Simulation summary

r2SCAN run on LiPm2OsO6 [P21/c, No. 14] finished: hole mass (at 6° from the normal to the ab plane) = 2.2 m_e, hole mass (along b) = 3.3 m_e, hole mass (at 6° from a) = 4.1 m_e
r2SCAN+rVV10 run on C8H18Br4Si2 [P-1, No. 2] finished: hole mass (at 18° from [111]) = 1.4 m_e, hole mass (at 19° from [1−10]) = 3.6 m_e, hole mass (at 14° from [110]) = 20 m_e
r2SCAN+rVV10 run on KAgMgBr4 [P21/m, No. 11] finished: hole mass (along b) = 2.2 m_e, hole mass (at 6° from [10−1]) = 14 m_e, hole mass (at 21° from [101]) = 22 m_e
r2SCAN+U run on BiMnAlO5 [Pbam] finished: hole mass (along c) = 1.6 m_e, hole mass (along b) = 1.8 m_e, hole mass (along a) = 3.2 m_e
r2SCAN+rVV10 run on C16H15N3S2 [P-1, No. 2] finished: hole mass (at 18° from [1−11]) = 2.2 m_e, hole mass (at 14° from b) = 32 m_e, hole mass (at 35° from the normal to the bc plane) = 40 m_e
r2SCAN+rVV10 run on CsBSe3 [Cc] finished: hole mass (at 8° from a) = 1.1 m_e, hole mass (along b) = 1.2 m_e, hole mass (at 8° from the normal to the ab plane) = 2.4 m_e
r2SCAN+rVV10 run on C4H8BrNO2 [P212121, No. 19] finished: hole mass (along c) = 7.9 m_e, hole mass (along a) = 8.7 m_e, hole mass (along b) = 19 m_e
r2SCAN run on La2NbO5 [I4/m, No. 87] finished: hole mass (along c) = 0.17 m_e
r2SCAN+rVV10 run on Tl3Sc3NpSe8 [R-3m, No. 166] finished: hole mass (in the ab plane) = 0.61 m_e, hole mass (along c) = 0.17 m_e
r2SCAN+rVV10 run on C16H20Cl2FeMnN6O2 [P-1, No. 2] finished: hole mass (at 21° from the normal to the bc plane) = 15 m_e, hole mass (at 16° from b) = 43 m_e
r2SCAN+rVV10 run on C20H28Cd3N2O20 [P-1, No. 2] finished: hole mass (at 2° from c) = 3.7 m_e, hole mass (at 12° from the normal to the ac plane) = 17 m_e
r2SCAN+rVV10 run on Ba2CeS4 [Pbam, No. 55] finished: hole mass (along b) = 2.3 m_e, hole mass (along c) = 2.9 m_e, hole mass (along a) = 4.8 m_e